Computed values

Within DFT-PBE, Al3Ga2InN6 in Cm, monoclinic is found to have an a of 11.86 Å, a lattice parameter b of 3.224 Å and a lattice parameter c of 7.695 Å. Within r²SCAN0, the (11-20) surface plane of AgCoO2 (silver cobaltite) in R-3m, rhombohedral (film thickness 8.5 Å) (remark: doubtful: the step to a band edge, which was taken from another method's bands, may not hold here) is found to have an IP of 6.29 eV. Within DFT (LDA), the (100) surface of MgPb in Pmma (10.7 Å film) (remark: doubtful: the k-mesh, or the interpolation on it, may be too coarse) is found to have a near-Fermi-level density of states (DOS, window half-width ≈ 0.2 eV) of 0.407 states/eV per atom. AlBa2Sb in Amm2, orthorhombic was studied in PBE+D3(BJ), where its near-Fermi-level density of states (DOS, window half-width ≈ 0.2 eV) equals 0.541 states/eV per atom and its Fermi-surface average of vF equals 2.927 10⁵ m/s. Within DFT-r2SCAN, a neutral As vacancy (site 4 of 5) in In4GaAs5 in Cm (30-atom cell, from the pure elements) is found to have an E_f of 2.79 eV. Within DFT-PBE, CaCd2P2 (11-20) in P-3m1, trigonal (film thickness 6.5 Å) is found to have an IP of 4.50 eV. ordered In0.5Ga0.5Bi (001) in P-4m2, tetragonal (film thickness 4.7 Å) was studied in DFT-PBEsol (remark: doubtful: the k-mesh, or the interpolation on it, may be too coarse), where its near-Fermi-level density of states (DOS, window half-width ≈ 0.2 eV) equals 0.247 states/eV per atom. A carbon-for-nitrogen substitution (next to 4 In and 2 Y) in In3N4Y in Pm-3m, cubic (1 in every 16 substituted) was studied in DFT-r2SCAN, where its a equals 4.742 Å, its average of the 6 shortest interatomic distances from the doping site equals 2.376 Å and its relative change in volume per atom equals 0.621 %. WGeSi in Cmcm was studied in DFT (LDA) (remark: doubtful), where its near-Fermi-level density of states (DOS, window half-width ≈ 0.2 eV) equals 0.152 states/eV per atom. α-gallium sesquioxide (0001) in R-3c, rhombohedral (film thickness 9.0 Å) was studied in DFT-PBEsol, where its E_surf equals 1.11 J m-2. BaCuO6SrW in I-4, tetragonal was studied in TPSS (remark: doubtful: it includes the strain energy of another functional's geometry), where its E_f equals -2.26 eV/atom. A neutral Hf vacancy in HfTaSi2 in P4/mmm (32-atom cell, from the pure elements) was studied in optB88-vdW (remark: doubtful: it includes the strain energy of another functional's geometry), where its E_f equals 2.81 eV. The (010) surface of Hf2Ti7 in Amm2 (20.4 Å film) was studied in DFT-PBE, where its calculated E_gap equals 0.00 eV. Within DFT (LDA), a neutral Ge vacancy (site 4 of 4) in Ge4Si in C2/m (30-atom cell) (remark: doubtful) is found to have a total spin moment per cell of 0.000 Bohr magnetons. Within DFT-PBE, ordered Hg0.5Zn0.5Se (11-20) in P3m1, trigonal (film thickness 8.3 Å) (remark: doubtful: it includes the strain energy of another functional's geometry) is found to have an E_surf of 0.10 J m-2. Within PBE+D3(BJ), a two-dimensional crystal of SnTaTe4 in P2/m, monoclinic (1-layer) is found to have an E_f of -0.06 eV/atom.